Calculated properties

compound; symmetry; system; functional; remark; result
InNi4Y; P6_3mc; -; r2SCAN; -; "modulus of rigidity 57 GPa; modulus of elasticity in tension 152 GPa"
K12OS5; P-62m; -; r2SCAN+rVV10; -; mean atomic volume 28 Å3/atom
Sn12RhGe3O31Cl; Fmm2; -; HSE06; -; mean atomic volume 12 Å3/atom
Ni11Ta2Ti2Te; I-4m2; -; r2SCAN; -; magnetic moment per atom 0.0 Bohr magnetons per atom
Sc2AgNaO4; P6_3/mmc; -; r2SCAN+rVV10, without spin-orbit coupling, averaged at 300 K, over all directions; -; mean hole effective mass m_h* 2.82 m0
PtCu24Dy4Na3O32; Cm; -; r2SCAN+U; -; mean atomic volume 11 Å3/atom
ordered Cd0.75Zn0.25O; Pmn2_1; -; r2SCAN; -; optical dielectric constant calculated with r2SCAN 6.89
Ni2Zr3Si3; Cmcm; (010) face, spin-unpolarized; r2SCAN; -; γ_surf 1.9 J/m^2
GaPt2Si3; R3m; (0001) face, sites: 2; RPA, on RPBE's structures; -; "ΔE_H* (RPA) -0.11 eV; RPA adsorption energy of CO 0.27 eV; atomic hydrogen adsorption energy minus CO adsorption energy within the random-phase approximation (RPA) -0.38 eV"
CuY6Cs5Se12; P321; -; r2SCAN+rVV10; -; E_f -1.9 eV per atom
strontium metaborate (SrB2O4); Pbcn; (001) face; band alignment in G0W0 (on r2SCAN's bands); -; "ionisation energy of the most stable surface (G₀W₀) 8.38 eV; one-shot GW electron affinity at the most stable facet 0.05 eV"
Au17Ag6Ni; Immm; -; r2SCAN; -; "density ρ 16.35 g/cm3; ΔE vs. competing phases 26 meV/atom; cohesive energy 3.37 eV per atom; density of states at the Fermi level 0.26 per eV per atom"
Au4W2Ta3; I4/mmm; -; r2SCAN; -; "density ρ 18.24 g/cm3; ΔE vs. competing phases 45 meV/atom; cohesive energy 6.03 eV per atom; density of states at the Fermi level 0.45 per eV per atom"
CaY4AgSiBi; Fmmm; neutral Bi vacancy, Bi-rich; PBEsol; -; ΔE_f 3.8 eV
Sn2Zn3Ni2; P6_3/mmc; (10-11) face, spin-unpolarized; r2SCAN; perhaps lowered by a distortion; γ_surf 0.8 J/m^2
ordered Mg0.5Zn0.5O; P4/mmm; -; r2SCAN; -; E_f -2.3 eV per atom
Cu16Ga16TeSe16S15; P2; -; r2SCANh; -; mean atomic volume 20 Å3/atom
Zn2InNbN4; Pm; -; r2SCAN+rVV10; -; "modulus of rigidity 66 GPa; modulus of elasticity in tension 175 GPa"
Zn2Sb6Te4Se5S2; P-3m1; -; HSE06; -; calculated band gap E_g 0.6 eV
MgPH; Ama2; -; a search for surface states (r2SCAN); "may differ on a face or cut of like energy; a learned potential puts a cut that couldn't be used 0.07 J/m² lower"; calculated surface electronic gap from a semilocal exchange-correlation functional 2.48 eV
Lu2O2Te; Amm2; -; PBEsol; -; bulk modulus K 92 GPa
Ni3Zr8N8S8; R-3m; -; r2SCAN; -; "density ρ 5.26 g/cm3; cohesive energy 6.00 eV per atom; density of states at the Fermi level 0.275 per eV per atom"
SnZrTe; P4/nmm; -; r2SCAN+rVV10; -; E_f -0.8 eV per atom
Mo3Ba4O10; I4/mmm; -; r2SCAN; -; "maximum atomic magnetic moment μ_max 0.90 Bohr magnetons; saturation magnetisation μ_0M_s 0.00 T; absolute DOS spin polarization at E_F 0.00 %"
Mg16BiSi7O31F; R3m; compare: mixture; RPBE; -; "RPBE equilibrium volume 10.43 Å3/atom; formation energy computed using the RPBE functional -2.484 eV per atom"
Tl2Ge6S7; Cm; -; HSE06; -; calculated minimum vertical gap between the valence and conduction bands 0.61 eV
Co27Mn26Th; Pm-3m; -; r2SCAN; -; "density ρ 8.45 g/cm3; ΔE vs. competing phases 75 meV/atom; cohesive energy 4.14 eV per atom; density of states at the Fermi level 0.70 per eV per atom"
cobalt disilicide (CoSi2); P4/mmm; -; r2SCAN; the magnetic order is undecided; "maximum atomic magnetic moment μ_max 0.56 Bohr magnetons; saturation magnetisation μ_0M_s 0.00 T; absolute DOS spin polarization at E_F 0.00 %; E(lowest non-FM order) − E(FM) -0.4 meV per magnetic atom"
K8Ag8Mg8HfSn7O32; P1; -; HSE06; -; calculated band gap E_g 3.0 eV
FrCa8Ga9Ta2Si6TeO42; C2; -; r2SCANh; -; calculated band gap E_g 4.8 eV
Mg4Ti7N12; C2; -; r2SCAN; -; magnetic moment per atom 0.0 Bohr magnetons per atom
Zr4MgN5; I4/m; (310) face; r2SCAN; -; γ_surf 1.6 J/m^2